An O vacancy with one H 2.7 Å away (charge 0; as H on metal; the missing O was bonded to 1 In and 3 Zn; the metals nearest to the vacant site are Zn at 1.9 Å, Zn at 2.0 Å, In at 2.2 Å, Zn at 2.2 Å and Zn at 3.1 Å) in a-InGaZnO (In:Ga:Zn = 5:1:6) was studied in DFT-r2SCAN (remark: not checked against measurements; a learned potential made the glass; it may ionize in a larger cell; this form is never the stable one in HSE06), where its root-mean-square width of the entire electron spin resonance spectrum arising from indium, gallium and hydrogen hyperfine interactions equals 47.0 mT, its root-mean-square width of the entire electron spin resonance spectrum arising from indium, gallium and hydrogen hyperfine interactions (neglecting the nucleus that broadens it most) equals 36.8 mT and its participation ratio (PR) of the spin density as a fraction of a roughly 160-atom cell equals 0.123.

Within HSE06 on r2SCAN geometries, an O vacancy with one H 2.0 Å away (charge 0; as H on metal; the missing O was bonded to 2 In and 2 Zn; the metals nearest to the vacant site are Zn at 1.9 Å, In at 2.0 Å, In at 2.2 Å, Zn at 3.0 Å and Zn at 3.3 Å) in a-InZnO (In:Zn = 1:2) (remark: not checked against measurements; a learned potential made the glass; it may ionize in a larger cell; this form is never the stable one in HSE06) is found to have a root-mean-square width of the entire electron spin resonance spectrum arising from indium, gallium and hydrogen hyperfine interactions of 177.3 mT, a root-mean-square width of the entire electron spin resonance spectrum arising from indium, gallium and hydrogen hyperfine interactions (neglecting the nucleus that broadens it most) of 69.0 mT and a participation ratio (PR) of the spin density as a fraction of a roughly 160-atom cell of 0.078.

Within HSE06 on r2SCAN geometries, an O vacancy with one H 2.4 Å away (charge 0; as H on metal; the missing O was bonded to 2 In and 1 Ga; the metals nearest to the vacant site are Ga at 1.7 Å, In at 2.0 Å, In at 2.6 Å, In at 3.1 Å and Ga at 3.5 Å) in amorphous In-Ga oxide (In:Ga = 1:2) (remark: not checked against measurements; a learned potential made the glass; this form is never the stable one in HSE06) is found to have a root-mean-square width of the entire electron spin resonance spectrum arising from indium, gallium and hydrogen hyperfine interactions of 134.4 mT, a root-mean-square width of the entire electron spin resonance spectrum arising from indium, gallium and hydrogen hyperfine interactions (neglecting the nucleus that broadens it most) of 19.0 mT and a participation ratio (PR) of the spin density as a fraction of a roughly 180-atom cell of 0.024.

Within LAK on r2SCAN geometries, an O vacancy holding one H (charge 0; as H on metal; the missing O was bonded to 2 Ga and 2 Zn; nearest metals Zn at 1.7 Å, Zn at 2.0 Å, Ga at 2.2 Å, Ga at 2.4 Å and Zn at 3.4 Å) in amorphous InGaZnO4 (a-InGaZnO4) (remark: not checked against measurements; a learned potential made the glass; this form is never the stable one in HSE06) is found to have a root-mean-square width of the entire electron spin resonance spectrum arising from indium, gallium and hydrogen hyperfine interactions of 136.5 mT, a root-mean-square width of the entire electron spin resonance spectrum arising from indium, gallium and hydrogen hyperfine interactions (neglecting the nucleus that broadens it most) of 26.8 mT and a participation ratio (PR) of the spin density as a fraction of a roughly 170-atom cell of 0.053.

An O vacancy holding one H (charge 0; as H on metal; the missing O was bonded to 1 In and 2 Ga; nearest metals Ga at 1.7 Å, Ga at 2.1 Å, In at 3.0 Å, Ga at 3.2 Å and Ga at 3.3 Å) in a-InGaZnO (In:Ga:Zn = 1:4:1) was studied in DFT-r2SCAN (remark: not checked against measurements; a learned potential made the glass; it may ionize in a larger cell; this form is never the stable one in HSE06), where its root-mean-square width of the entire electron spin resonance spectrum arising from indium, gallium and hydrogen hyperfine interactions equals 745.5 mT, its root-mean-square width of the entire electron spin resonance spectrum arising from indium, gallium and hydrogen hyperfine interactions (neglecting the nucleus that broadens it most) equals 21.1 mT and its participation ratio (PR) of the spin density as a fraction of a roughly 170-atom cell equals 0.027.

Within LAK on r2SCAN geometries, an O vacancy holding one H (charge 0; as H on metal; the missing O was bonded to 4 In; nearest metals In at 1.8 Å, In at 2.4 Å, In at 2.7 Å, In at 2.7 Å and Zn at 3.4 Å) in a-InZnO (In:Zn = 5:1) (remark: not checked against measurements; a learned potential made the glass; it may ionize in a larger cell; this form is never the stable one in HSE06) is found to have a root-mean-square width of the entire electron spin resonance spectrum arising from indium, gallium and hydrogen hyperfine interactions of 373.0 mT, a root-mean-square width of the entire electron spin resonance spectrum arising from indium, gallium and hydrogen hyperfine interactions (neglecting the nucleus that broadens it most) of 12.3 mT and a participation ratio (PR) of the spin density as a fraction of a roughly 170-atom cell of 0.040.